At the harmonic transition-state theory on optB88-vdW//rev-vdW-DF2 level, the reaction N(CH3)2* + N2H4* → HN(CH3)2* + NH2NH* on Mo(111) (remark: the same calculation in rev-vdW-DF2 missed its lab check on barriers) shows a log10 of the forward rate constant in s⁻¹ (200 °C, per site at unit coverages) of 10.4, a log10 of the forward rate constant in s⁻¹ (300 °C, per site at unit coverages) of 10.8, a log10 of the forward rate constant in s⁻¹ (400 °C, per site at unit coverages) of 11.2 and a log10 of the backward rate constant in s⁻¹ (300 °C, per site at unit coverages) of 5.8.
At the harmonic transition-state theory on r2SCAN+rVV10//rev-vdW-DF2 level, breakdown of Rh(CH$_{2}$CHCH$_{2}$)(CO) already adsorbed on rhodium (111) into Rh(CO)* and CH$_{2}$CHCH$_{2}$* (remark: the same calculation in rev-vdW-DF2 missed its lab check on barriers; DFT didn't follow the whole path; the slab's lower magnetic state isn't used) shows a log10 of the forward rate constant in s⁻¹ (200 °C) of 11.5, a log10 of the forward rate constant in s⁻¹ (300 °C) of 11.7, a log10 of the forward rate constant in s⁻¹ (400 °C) of 11.8 and a log10 of the backward rate constant in s⁻¹ (300 °C, per site at unit coverages) of 12.0.
At the harmonic transition-state theory on optB88-vdW//rev-vdW-DF2 level, COOH* → CO* + OH* on the Si-terminated (10$\bar{1}$1) surface of hexagonal MoSi$_{2}$ (remark: the same calculation in rev-vdW-DF2 missed its lab check on barriers; the surface itself rearranges) shows a log10 of the forward rate constant in s⁻¹ (200 °C) of 3.9, a log10 of the forward rate constant in s⁻¹ (300 °C) of 5.5 and a log10 of the forward rate constant in s⁻¹ (400 °C) of 6.7.
At the harmonic transition-state theory on optB88-vdW//rev-vdW-DF2 level, the reaction CH3C(CH)OH* → CH3C(CH)O* + H* on Ir(211) (remark: the same calculation in rev-vdW-DF2 missed its lab check on barriers; the barrier may be too low, as DFT didn't follow the whole path) shows a log10 of the forward rate constant in s⁻¹ (200 °C) of 9.6, a log10 of the forward rate constant in s⁻¹ (300 °C) of 10.2, a log10 of the forward rate constant in s⁻¹ (400 °C) of 10.7 and a log10 of the backward rate constant in s⁻¹ (300 °C, per site at unit coverages) of 4.0.
At the harmonic transition-state theory on RPBE//rev-vdW-DF2 level, the decomposition of adsorbed SiHN(C(CH$_{3}$)(NCH$_{3}$))(CH$_{3}$) to adsorbed SiN(C(CH$_{3}$)(NCH$_{3}$))(CH$_{3}$) and adsorbed H over Ru(10$\bar{1}$1) (remark: no saddle, as the path falls straight to the products) shows a log10 of the forward rate constant in s⁻¹ (200 °C) of 8.2, a log10 of the forward rate constant in s⁻¹ (300 °C) of 9.0, a log10 of the forward rate constant in s⁻¹ (400 °C) of 9.7 and a log10 of the backward rate constant in s⁻¹ (300 °C, per site at unit coverages) of 4.8.
At the harmonic transition-state theory on optB88-vdW//rev-vdW-DF2 level, the reaction of adsorbed Si$_{2}$H$_{6}$ with adsorbed F to form adsorbed SiH$_{3}$SiH$_{2}$ and adsorbed HF on the Si-terminated (111) surface of TiSi$_{2}$ in the C54 structure (remark: the same calculation in rev-vdW-DF2 missed its lab check on barriers) shows a log10 of the forward rate constant in s⁻¹ (200 °C, per site at unit coverages) of -5.0, a log10 of the forward rate constant in s⁻¹ (300 °C, per site at unit coverages) of -1.9, a log10 of the forward rate constant in s⁻¹ (400 °C, per site at unit coverages) of 0.3 and a log10 of the backward rate constant in s⁻¹ (300 °C, per site at unit coverages) of 5.3.
At the harmonic transition-state theory on optB88-vdW//rev-vdW-DF2 level, the reaction Al(CH3CH(CH2)CH3)Cl2* → AlCl2* + CH3CH(CH2)CH3* on Al-terminated Al3Ti(110) (remark: the same calculation in rev-vdW-DF2 missed its lab check on barriers; the saddle has no imaginary mode on a rigid slab) shows a log10 of the forward rate constant in s⁻¹ (200 °C) of 7.1, a log10 of the forward rate constant in s⁻¹ (300 °C) of 8.0, a log10 of the forward rate constant in s⁻¹ (400 °C) of 8.6, a log10 of the backward rate constant in s⁻¹ (300 °C, per site at unit coverages) of 10.5 and a log10 of the reaction probability per collision from the gas (300 °C) of 0.0.
According to harmonic transition-state theory on optB88-vdW//rev-vdW-DF2, Mo(NH$_{2}$)(CO)* → Mo(CO)* + NH$_{2}$* on the Mo/N-terminated β-Mo$_{2}$N(001) surface (remark: the same calculation in rev-vdW-DF2 missed its lab check on barriers) has a log10 of the forward rate constant in s⁻¹ (200 °C) of 2.1, a log10 of the forward rate constant in s⁻¹ (300 °C) of 4.0, a log10 of the forward rate constant in s⁻¹ (400 °C) of 5.4 and a log10 of the backward rate constant in s⁻¹ (300 °C, per site at unit coverages) of 10.0.
According to harmonic transition-state theory on rev-vdW-DF2, the elementary reaction *Al(Me-amd)(C$_{2}$H$_{5}$)$_{2}$ → *Al(Me-amd)(C$_{2}$H$_{5}$) + *C$_{2}$H$_{5}$ on RhAl(110) (Al/Rh termination) (Me-amd: N,N'-dimethylacetamidinate) (remark: this method missed its lab check on barriers) has a log10 of the forward rate constant in s⁻¹ (200 °C) of 11.1, a log10 of the forward rate constant in s⁻¹ (300 °C) of 11.4, a log10 of the forward rate constant in s⁻¹ (400 °C) of 11.7, a log10 of the backward rate constant in s⁻¹ (300 °C, per site at unit coverages) of 7.1 and a log10 of the reaction probability per collision from the gas (300 °C) of 0.0.
At the harmonic transition-state theory on r2SCAN+rVV10//rev-vdW-DF2 level, the H$_{2}$* + I* → HI* + H* step on the Al/Sc-terminated (111) facet of Al$_{3}$Sc (remark: the same calculation in rev-vdW-DF2 missed its lab check on barriers; a lower path, on which other bonds change too, may exist) shows a log10 of the forward rate constant in s⁻¹ (200 °C, per site at unit coverages) of -3.4, a log10 of the forward rate constant in s⁻¹ (300 °C, per site at unit coverages) of -0.7, a log10 of the forward rate constant in s⁻¹ (400 °C, per site at unit coverages) of 1.3 and a log10 of the backward rate constant in s⁻¹ (300 °C, per site at unit coverages) of 10.2.
At the harmonic transition-state theory on optB88-vdW//rev-vdW-DF2 level, surface decomposition of W(CH$_{3}$NCH$_{2}$)* to W* + CH$_{3}$NCH$_{2}$* over W(110) (remark: the same calculation in rev-vdW-DF2 missed its lab check on barriers) shows a log10 of the forward rate constant in s⁻¹ (200 °C) of 8.1, a log10 of the forward rate constant in s⁻¹ (300 °C) of 9.1, a log10 of the forward rate constant in s⁻¹ (400 °C) of 9.7 and a log10 of the backward rate constant in s⁻¹ (300 °C, per site at unit coverages) of 6.1.
At the harmonic transition-state theory on RPBE//rev-vdW-DF2 level, the dissociation step *Ti(NH)F$_{4}$ → *TiF$_{4}$ + *NH on the (100) facet of TiN terminated by both N and Ti (remark: the barrier may be too low, as DFT didn't follow the whole path) shows a log10 of the forward rate constant in s⁻¹ (200 °C) of -10.7, a log10 of the forward rate constant in s⁻¹ (300 °C) of -6.6, a log10 of the forward rate constant in s⁻¹ (400 °C) of -3.7 and a log10 of the backward rate constant in s⁻¹ (300 °C, per site at unit coverages) of 0.3.